When a germanium dopant on a cobalt site in CoSi in P2_13, no. 198 is calculated with RPBE + defect scattering theory (remark: not checked against measurements; only the initial slope, as a whole at.% may add far less; may not be converged with the cell's size), the dilute-limit defect resistivity per at.% is 2150 μΩ cm per at.%. We ran r2SCAN + defect scattering theory on a rhenium dopant on an aluminum site in CuAl2 in I4/mcm, no. 140 (remark: not checked against measurements) and found that its average residual resistivity per at.% over crystal directions, dilute limit is 20.0 μΩ cm per at.%, its dilute-limit defect resistivity per at.% for current along a is 21.6 μΩ cm per at.% and its specific residual resistivity along the c axis (dilute limit) is 16.9 μΩ cm per at.%. When a chlorine dopant on an aluminum site in Ni2Al3 in P-3m1, no. 164 (2d Wyckoff site of Al) is calculated with r2SCAN + defect scattering theory (remark: not checked against measurements), the average residual resistivity per at.% over crystal directions, dilute limit is 27.8 μΩ cm per at.%, the dilute-limit defect resistivity per at.% for current along a is 22.7 μΩ cm per at.% and the specific residual resistivity along the c axis (dilute limit) is 37.8 μΩ cm per at.%. When a silicon dopant on a ruthenium site in Ru2Al3 in I4/mmm, no. 139 is calculated with PBEsol + defect scattering theory (remark: not checked against measurements), the average residual resistivity per at.% over crystal directions, dilute limit is 55.5 μΩ cm per at.%.